Computed values

According to LAK with a full core hole on r2SCAN geometries, an O atom (neighbours Ga at 1.81 Å (which has 4 O), Zn at 1.88 Å (4 O), Zn at 1.96 Å (4 O)) in a-Ga-Zn-O (cation ratio Ga:Zn = 1:1) (defect-free, quenched sample 5, 1 eV broadening, energy scale calibrated to ZnO's measured peak) (remark: not checked against measurements; a learned potential made the glass) has a peak cross-section of the O K-edge absorption (the only peak) of 1.12 Mb.